At the TM level, orthorhombic Au2Ag3 [Immm] shows a cell volume per atom of 16.9 Å3/atom.

According to r2SCAN meta-GGA, trigonal B2Al4P5As [P3m1] (+1.5% biaxial (0001) strain at constant perpendicular cell length) has an elastic strain energy of 5.458 meV per atom and a mean in-plane stress σ∥ (positive = tensile) of 3.138 GPa.